Formula  Symmetry  Functional  Result  experimental value
Ag2BiF6  Pmn21, no. 31  DFT (r2SCAN)  mean Bader charge (Ag) 1.07 e; mean Bader charge (Bi) 2.27 e; mean Bader charge (F) -0.73 e  -
InSc7  Fm-3m, no. 225  DFT (r2SCAN)  field gradient Vzz (In) 0.00 ×10²¹ V/m²  -
Na3Ce2AgSe6  C2/m  hybrid DFT (HSE06)  calculated band gap 1.50 eV  -
Ga4NiRh5  P4/mmm, no. 123  DFT (r2SCAN)  unscreened plasma energy of free electrons 3.95 eV; least unscreened plasma energy over polarisations 3.52 eV; lowest plasmon 19.43 eV; sunlight absorbed by an opaque piece 44 %; daylight through a 10 nm film 21 %; width of hyperbolic range 0.00 eV  -
Ni8Pt  I4/mmm, no. 139  DFT (r2SCAN)  resistivity times mean free path along worst axis 6.21 ×10⁻¹⁶ Ω m²; spin polarisation of current 36 %  -
AlGePr  I41md, no. 109  DFT (r2SCAN)  sunlight absorbed by an opaque piece 46 %; daylight through a 10 nm film 26 %; width of hyperbolic range 0.00 eV; mean interband ε2 from 800 to 2500 nm 42  -
CaNiSi3  I4mm  DFT (r2SCAN)  absorption of a small sphere in water (400 to 700 nm) 12 μm²/μm³; absorption of a small sphere in water (700 to 1350 nm) 5.4 μm²/μm³  -
Hg2I2Sn  Cmmm, no. 65  r2SCAN+rVV10  field gradient Vzz (Sn) -21.7 ×10²¹ V/m²; field gradient's asymmetry (Sn) 0.03; field gradient Vzz (I) -27.4 ×10²¹ V/m²; field gradient's asymmetry (I) 0.14; quadrupole coupling size (I) 456 MHz; highest NQR line (I) 136 MHz  -
CGe3La5  P63/mcm, no. 193  DFT (r2SCAN)  electrons per atom (filled shells, La 5d) 1.9; electrons per atom (filled shells, La 4f) 0.2; band centre from the Fermi level (filled shells, La 4f) -0.93 eV; electrons per atom (filled shells, Ge 4s) 1.4; band centre from the Fermi level (filled shells, Ge 4s) -7.43 eV; electrons per atom (filled shells, Ge 4p) 3.0  -
Cu2KSc3Se6  C2/m, no. 12  hybrid DFT (HSE06)  calculated band gap 1.51 eV  -
Cr4F12Fe  Immm, no. 71  r2SCAN+U  states at the Fermi level 0.20 per eV per atom  -
Au6MnZn  C2/m, no. 12  DFT (r2SCAN)  nearest neighbours (Au–Zn) 2.80 Å; nearest neighbours (Mn–Au) 2.83 Å; nearest neighbours (Au–Au) 2.84 Å  -
AuRhZr  I4mm, no. 107  DFT (r2SCAN)  energy of formation -0.72 eV per atom  -
MgNa2Se4Sn  C2, no. 5  r2SCAN+rVV10  energy of formation -1.06 eV per atom  -
K2Zn(SO4)2·6H2O Tutton salt  -  DFT (r2SCAN)  shear modulus 11.8 GPa; Young's modulus 31.0 GPa; Poisson ratio 0.32; density 2.28 g/cm³; hydrostatic bulk modulus 28.1 GPa; universal anisotropy index 0.40  density = 2.2458 g/cm³ (293 K)
TlIrBr6  C2/m  r2SCAN+rVV10  energy of formation -0.43 eV per atom  -
GaGe2LaO7  P21/c, no. 14  DFT (r2SCAN)  electrons per atom (filled shells, La 5d) 1.1; band centre from the valence band top (filled shells, La 5d) -2.60 eV; electrons per atom (filled shells, La 4f) 0.2; band centre from the valence band top (filled shells, La 4f) -1.77 eV; electrons per atom (filled shells, Ga 4s) 0.5; band centre from the valence band top (filled shells, Ga 4s) -5.98 eV  -
SrMnSbO6  P312  r2SCAN+U  site moments (Mn) 2.47 μB; site moments (O) -0.13 μB  -
Np2RbS4  P2/m, no. 10  r2SCAN+rVV10  volume 31.8 Å³ per atom  -
CoP4O11  P21/c  r2SCAN+U  field gradient Vzz (Co) 8.29 ×10²¹ V/m²; field gradient's asymmetry (Co) 0.48; quadrupole coupling size (Co) 84.2 MHz; highest NQR line (Co) 17.6 MHz  -
MnNbSe4V  Cm, no. 8  DFT (r2SCAN)  plasma frequency 0.40 eV; rms Fermi velocity 0.99 ×10⁵ m/s; resistivity times mean free path 354 ×10⁻¹⁶ Ω m²; lowest plasma frequency 0.36 eV; highest plasma frequency 0.43 eV; resistivity times mean free path along best axis 315 ×10⁻¹⁶ Ω m²  -
Sr2SnTe3  Immm  r2SCAN+rVV10  volume 35.6 Å³ per atom  -
CoGeZr  P4/nmm, no. 129  DFT (r2SCAN)  permittivity at 633 nm (ε1) 3.0; permittivity at 633 nm (ε2) 19  -
PtS3Sr  Pnma, no. 62  hybrid DFT (HSE06)  calculated band gap 1.34 eV  -